At the r2SCAN-D4/SMD//B3LYP-D4 level, the H2NCH2CH2NH2-assisted aqueous reaction SiF3-N(SiH3)2 + H2O (Si–N cleavage, silicon nitride cluster model) (plus 3 explicit H2O, etchant conc. 1 M, proceeding associatively) (remark: this method missed its lab check) shows a complexation free energy at 25 °C (reactant complex minus separated reactants) of 24.5 kJ mol⁻¹, a G(first intermediate, adduct) − G(separated reactants) at 25 °C of -4.2 kJ mol⁻¹, a G(INT2, adduct) − G(separated reactants) at 25 °C of -57.2 kJ mol⁻¹, a G(TS3) − ΣG(isolated reactants) for Si–O bond making with H transfer at 25 °C of -17.5 kJ mol⁻¹, a relative Gibbs energy of intermediate 3 (adduct, 25 °C, separated reactants = 0) of -36.0 kJ mol⁻¹ and a relative Gibbs energy of TS4 (hydrogen transfer, 25 °C, separated reactants taken as zero) of -19.5 kJ mol⁻¹. According to r2SCAN+rVV10, Ta(NtBu)(NEt2)3 adsorbed on bare Mo(110) (molecular adsorption, coverage 0.65 nm⁻²) (remark: this method missed its lab check) has an E_ads (negative for stable adsorption) of -3.55 eV. At the r2SCAN-D4//ωB97X-D3(BJ) level, the reactant complex of the gas-phase reaction HN(CH3)2 + Si(OH)3(Si(OH)3) → SiH(OH)3 + Si(OH)3(N(CH3)2) (singlet; second reactant: a molecular model of an oxygen vacancy, which is an Si-Si bond; surface modeled: silica) (remark: not checked against measurements) shows an enthalpy change from the free reactants at 298 K of -52.1 kJ mol⁻¹. According to HSE06 ΔSCF on r2SCAN+rVV10 geometries, a Mg atom (in C5H5Mg; bonded to 5 C, and to O of the surface) of reacted MgCp2 (split into C5H5Mg (on O) and C5H5 (on Si)) on dried amorphous SiO2, with strained, exposed Si and 1.4 free OH per nm² (coverage 0.69 per nm²) (remark: not checked against measurements; one small patch, and a learned potential made the glass; the surface is metastable, as it has a lower form; other products may be lower) has a core-level Mg 2p3/2 binding-energy shift (relative to Mg bonded to 10 C in gaseous MgCp2) of 0.52 eV. According to HSE06, substitutional N on the S site of freestanding single-layer Janus WSSe (2H phase) (remark: such sites, shapes and spins missed their lab check) has a total magnetic moment (spin only) in charge state -1 of 0.0 μB, a d_NN(N–W), q = -1 of 2.01 Å and a N Bader charge, charge state -1 of -1.32 e. At the PBEsol level, the band of the bend of SiH bonded to three Si (2 modes per cell) at the reacting site after the step Si2H6(g) → Si2H5* + H* (at the two atoms of one dimer (bare Si and bare Si)) on otherwise H-passivated Si(001)-(2×1) surface (2.4 nm² per periodic cell) (remark: not checked against measurements; the product may have lower forms; rough, from few k-points) shows a per-cell infrared absorption intensity summed over x and y in the surface plane of 590 km/mol. At the DD-RSH-CAM level, copper incorporated on the beryllium sublattice (CuBe) in wurtzite BeO (space group P6_3mc) (remark: the carriers may be the host's own; a charge may not be stable; this method missed its lab check) shows a most positive thermodynamically stable charge state of 2 e. At the PBEsol ΔSCF on r2SCAN+rVV10 geometries level, a Cl atom (in CH3AlCl; bonded to Al; accepting 3 H bonds from N) of the adsorbed product of the step N-H* + AlMe2Cl → N-AlMeCl* + CH4 on AlN(10-10), with one NH2 on each top Al and one H on each top N (coverage 1.08 per nm²) (remark: not checked against measurements; the product may have lower forms) shows a core-level Cl 2p3/2 binding-energy shift (relative to Cl bonded to Al in gaseous AlMe2Cl) of -2.12 eV.